[r2SCAN+rVV10] free-standing fluorite-type CeO2 (Fm-3m) nanosheet with (100) faces and 6 cation layers, with 1 × (O replaced by 2 Cl) on each face per 29 Å² cell (remark: not checked against measurements): average metal–chlorine bond distance for surface Cl bonded to 2 cations = 2.74 Å, average Bader charge of 2-fold coordinated surface Cl = -0.59 e, average metal–oxygen bond distance for surface O bonded to 2 cations = 2.04 Å, average Bader charge of 2-fold coordinated surface O = -0.97 e, average metal–oxygen bond distance for surface O bonded to 4 cations = 2.39 Å, average Bader charge of 4-fold coordinated surface O = -1.22 e